Calculated properties

[HSE] Y4Ag2ZnGa in R-3m, no. 166, +1.12% shear strain between [1-100] and [11-20]: N(E) within ~0.2 eV of EF = 0.512 states/eV per atom, elastic strain energy = 0.306 meV atom⁻¹, σ_shear = 0.381 GPa
[MACE-MPA-0 (machine-learned potential)] HfCr6P4 in P-6m2, no. 187: average volume per atom = 12.4 Å³ per atom
[SevenNet-l3i5+D3(BJ) (machine-learned potential)] Ca4Ga6O12S in I-43m, no. 217: longitudinal sound velocity vl (polycrystalline) = 5.848 km/s, polycrystalline shear wave velocity = 2.565 km/s, elastic-constant Debye temperature TD = 333.7 K
[r2SCAN+D3(BJ)] Sr4Se3 in R-3m, no. 166, on the lattice of Ca4Se3: average distance from each atom to its closest neighbor = 2.953 Å, first-shell ⟨d⟩ at the Sr site = 2.958 Å
[LDA] Hf2ZrCr3N6 in P-62m, on the lattice of Hf2ZrMo3N6 (remark: doubtful: the average over energy may be far from the value at the Fermi level itself, and can even change the other way): N(E) within ~0.4 eV of EF = 0.686 states/eV per atom
[MACE-MPA-0 (machine-learned potential)] V3Ru2 in C2/m: elastic-constant Debye temperature TD = 461.8 K
[GGA-PBEsol] Ag2Ge4O9 in Pca21, no. 29: average volume per atom = 12.2 Å³ per atom
[GGA-PBEsol] Ba2AlGeP in P21/m, no. 11, on the lattice of Ba2AlSnP: bulk elastic modulus = 21 GPa